First-principles data

compound	case	method	remark	result
bare (0001)-oriented ruthenium surface	surface Ru atom (bonded to 9 Ru, and to O of the adsorbate; level with the adsorbate-free surface's top heavy atom) beside reacted SOCl2 (split into OS (on Ru) and 2 × Cl (on Ru)), coverage 0.99 per nm²	RPBE ΔSCF on r²SCAN+rVV10 geometries	other products may be lower	Ru 3d5/2 core-level binding energy relative to E<sub>F</sub> (calibrated against one experimental peak) 279.93 eV; XPS chemical shift of Ru 3d5/2 from the substrate component -0.07 eV
bare (110) face of RuAl	surface Ru atom (bonded to 6 Al and 4 Ru, and to C and Al of the adsorbate; 0.2 Å above the adsorbate-free surface's top heavy atom) beside reacted AlHMe2 (split into C2H6Al (on Ru) and H (on Ru)), coverage 1.00 per nm²	RPBE ΔSCF on r²SCAN+rVV10 geometries	its lab check passed, but had no case like this; its calibration, in a metal, may not carry over; other products may be lower	Ru 3d5/2 core-level binding energy relative to E<sub>F</sub> (calibrated against one experimental peak) 278.96 eV